First-principles data

| crystal | method | remark | result |
|---|---|---|---|
| gas-phase reaction MoF3Cl2 → MoF2Cl2 + F | ωB97M-V//PBE0-D3(BJ) | - | bond dissociation energy at 298 K (as an enthalpy) 351.0 kJ/mol; Gibbs free energy of reaction at 298 K and 1 bar 308 kJ/mol; Gibbs free energy of reaction at 500 K and 1 bar 279 kJ/mol; Gibbs free energy of reaction at 700 K and 1 bar 250 kJ/mol |
| gas-phase reaction MoCl5(OH) → MoCl5 + OH | r2SCAN-D4//PBE0-D3(BJ) | not checked against measurements | bond dissociation energy at 298 K (as an enthalpy) 221.3 kJ/mol |
| gas-phase reaction InMe2(StBu) → InMe2 + StBu | ωB97M(2)//PBE0-D3(BJ) | not checked against measurements | bond dissociation energy at 298 K (as an enthalpy) 315.9 kJ/mol |
| gas-phase reaction InMe2Br → InMeBr + Me | CCSD(T)//PBE0-D3(BJ) | not checked against measurements | bond dissociation energy at 298 K (as an enthalpy) 259.0 kJ/mol |
| gas-phase reaction SiMe2(OH)2 → SiMe(OH)2 + Me | ωB97M-V//PBE0-D3(BJ) | - | bond dissociation energy at 298 K (as an enthalpy) 405.9 kJ/mol; Gibbs free energy of reaction at 298 K and 1 bar 355 kJ/mol; Gibbs free energy of reaction at 500 K and 1 bar 319 kJ/mol; Gibbs free energy of reaction at 700 K and 1 bar 285 kJ/mol |
| gas-phase reaction WF → W + F | ωB97M(2)//PBE0-D3(BJ) | a ground state's spin is unsure | bond dissociation energy at 298 K (as an enthalpy) 526.7 kJ/mol |
| gas-phase reaction BH2Br → BHBr + H | PBE0-D3(BJ) | not checked against measurements | bond dissociation energy at 298 K (as an enthalpy) 418.6 kJ/mol; entropy change of the reaction at 298 K and 1 bar 120 J/(mol K) |
| the gas-phase reaction GeCpCl3 → GeCl3 + Cp | ωB97M-V//PBE0-D3(BJ) | not checked against measurements | bond dissociation energy at 298 K (as an enthalpy) 249.6 kJ/mol; Gibbs free energy of reaction at 298 K and 1 bar 192 kJ/mol; Gibbs free energy of reaction at 500 K and 1 bar 151 kJ/mol; Gibbs free energy of reaction at 700 K and 1 bar 111 kJ/mol |